Calculated properties

Q: What does PET-OMat-S (machine-learned potential) give for hexagonal HfTiSi (P6̄2m)?
A: The lowest optical phonon frequency at Γ (imaginary shown as negative) is 107.2 cm⁻¹.

Q: What does EAM (force field) give for tetragonal Ta₃Ni₄ (I4/mmm) (remark: doubtful: it relaxed to a cell whose proportions differ from the given one's by over 8%)?
A: The lowest optical phonon frequency at Γ (imaginary shown as negative) is 57.73 cm⁻¹.

Task: estimate the rVV10 result for Mn3PtS8 (R-3m).
Answer: lowest optical phonon frequency at Γ (imaginary shown as negative) 99.65 cm⁻¹

Task: estimate the DFT-PBEsol result for orthorhombic SrMg₂Pt (Cmcm).
Answer: lowest optical phonon frequency at Γ (imaginary shown as negative) 54.30 cm⁻¹

Q: What does PET-OMat-S (machine-learned potential) give for hexagonal ZrAu₂Al (P6₃/mmc)?
A: The lowest optical phonon frequency at Γ (imaginary shown as negative) is 55.27 cm⁻¹.

Q: What does MACE-MPA-0 (machine-learned potential) give for MnNi2 (I41/amd)?
A: The lowest optical phonon frequency at Γ (imaginary shown as negative) is 97.25 cm⁻¹.

Task: estimate the DFT-PBEsol result for tetragonal Ta₅Mo (P4/mmm).
Answer: lowest optical phonon frequency at Γ (imaginary shown as negative) 50.63 cm⁻¹

Task: estimate the PET-OMAD-S (machine-learned potential) result for tetragonal HfTa₂N (P4/nmm).
Answer: lowest optical phonon frequency at Γ (imaginary shown as negative) 69.73 cm⁻¹